Simulation summary

monoclinic HfO2 (space group P21/c), Pb on Hf's site, net spin 0 μB at charge 0 and 1 μB at charge -1
functional: DD-r²SCAN
remark: one charge is never the lowest (negative U); such barriers missed their lab check, and real ones can be far lower
classical electron-capture energy barrier from the crossing of the configuration-coordinate curves, initial charge 0: 0.54 eV
Marcus barrier for electron capture in charge state 0: 0.48 eV